At the PBEsol level, the (100) face of orthorhombic Pt2GeBi (space group Pbcm, No. 57) (7.8 Å slab) shows an electron work function of 4.3 eV. At the r²SCAN level, the (100) face of tetragonal SrAgIn2Sn (space group I4mm, No. 107) (9.2 Å slab) shows an electron work function of 3.8 eV. At the LDA level, the (110) surface of MgMnAu2 (space group P4/mmm) (11.3 Å film) shows an electron work function of 4.5 eV. According to PBEsol, the (10-10) face of trigonal Mg6Pt2Ag (space group P-3m1, No. 164) (15.9 Å slab) has an electron work function of 3.4 eV. According to HSE06, the (101) face of tetragonal Mg4HfAg5 (space group P4/mmm, No. 123) (6.3 Å slab) has an electron work function of 3.7 eV. According to PBEsol, the (11-20) surface of CoNi2InSb (space group P-6m2) (8.2 Å film) has an electron work function of 4.6 eV. According to HSE03, a slab cut parallel to the (100) plane of Ca2Ni2Ge (about 9 Å thick, orientation given in the ordered crystal's axes, with strontium in place of the outermost calcium) has an electron work function of 2.4 eV. At the LDA level, the (010) face of orthorhombic MgCoAs (space group Pnma, No. 62) (9.8 Å slab) shows an electron work function of 4.5 eV. According to r²SCAN, a (10-11) film of Pt2B (about 10 Å thick, with Au for the outermost Pt) has an electron work function of 5.2 eV. According to r²SCAN, the (0001) surface of PdAu12In6 (space group R-3) (8.0 Å film) has an electron work function of 4.5 eV. According to LDA, the (010) face of orthorhombic AgInTiS3 (space group Cmcm, No. 63) (22.7 Å slab) has an electron work function of 4.7 eV. According to PBEsol, the (11-20) surface of La2GaTe (space group R-3m) (6.5 Å film) has an electron work function of 2.8 eV. At the HSE06 level, the (010) face of monoclinic ScZrCoSi2 (space group C2/m, No. 12) (7.7 Å slab) shows an electron work function of 4.3 eV. At the vdW-DF2 level, a (110) film of Hf3SiN (about 10 Å thick (on the ordered crystal's own axes), with Ti for the outermost Hf) shows an electron work function of 4.0 eV. According to LDA, the (111) face of cubic TiRh3 (space group Pm-3m, No. 221) (6.6 Å slab) has an electron work function of 5.2 eV. According to HSE06, the (001) face of orthorhombic Ag2PO4 (space group Fddd, No. 70) (5.9 Å slab) has an electron work function of 8.3 eV. At the r²SCAN level, the (111) face of cubic DyAl3 (space group Pm-3m, No. 221) (9.7 Å slab) shows an electron work function of 3.7 eV. At the LDA level, a nanosheet of monoclinic SnGeBi4Te8 (space group Cm, No. 8) (N = 2 layers) (remark: doubtful) shows an electron work function of 5.4 eV. According to HISS, the (10-10) surface of Ca2Cu3Ga (space group P63/mmc) (9.2 Å film) has an electron work function of 2.4 eV. At the PBEsol level, the (110) surface of HfAs (space group Cmcm) (10.0 Å film) shows an electron work function of 4.3 eV. According to HSE06, the (110) surface of MgInSnBi (space group P4mm) (12.2 Å film) (remark: doubtful: the cells may differ in a second way, such as a distortion that only some of them made, so their differences needn't come from the stated change) has an electron work function of 4.0 eV. According to r2SCAN+rVV10, the (100) face of tetragonal Hf2CoGe2 (space group P4/mbm, No. 127) (9.3 Å slab) has an electron work function of 3.9 eV. According to r²SCAN, the (110) face of tetragonal Hf3TaMn4 (space group P4/mmm, No. 123) (4.4 Å slab) (remark: doubtful) has an electron work function of 4.3 eV. At the HISS+SOC level, the (11-20) surface of BaAg2Al (space group R-3m) (11.4 Å film) shows an electron work function of 3.2 eV.